First-principles data

crystal  symmetry  theory  volume [Å³ per atom]
rhombohedral vanadium(III) sulfide  R-3c  GAM  16.1